DFT results

r2SCAN run on (100) AlIn5Rh3Te surface (Fmm2) (remark: on (100), C next to Rh, O to Al and In) finished: barrier to splitting adsorbed CO2 in r2SCAN = 0.61 eV, energy of CO2's fragments side by side in r2SCAN = -1.41 eV
r2SCAN run on (001) AgPd9Ir4Cr8Mg2 surface (Pm) (remark: on the MgPd side of (001), C next to Pd, O to Mg and Pd) finished: barrier to splitting adsorbed CO2 in r2SCAN = 1.80 eV, barrier to splitting gaseous CO2 in r2SCAN = 1.02 eV, energy of CO2's fragments side by side in r2SCAN = -0.07 eV, transition-state energy for splitting CO2 in r2SCAN = 1.02 eV
r2SCAN run on (100) In20Au4CuRh5LiNa surface (Cm) (remark: on the RhAuIn4 side of (100), C next to Rh, O to In) finished: barrier to splitting adsorbed CO2 in r2SCAN = 0.89 eV, barrier to splitting gaseous CO2 in r2SCAN = 0.73 eV, energy of CO2's fragments side by side in r2SCAN = -0.17 eV, transition-state energy for splitting CO2 in r2SCAN = 0.73 eV
r2SCAN run on (310) Pd16B3 surface (C2/c) (remark: on (310), C next to Pd, O to B) finished: barrier to splitting adsorbed CO2 in r2SCAN = 0.10 eV